Computed values

When ordered Cd0.4Zn0.6S0.4Te0.6 (R3m, No. 160) (at p = 0.5 GPa) is calculated with N12, the calculated Eg (direct) is 0.266 eV.

We ran TM on LuTeH (P-6m2, No. 187) and found that its average volume per atom is 17.8 Å3/atom.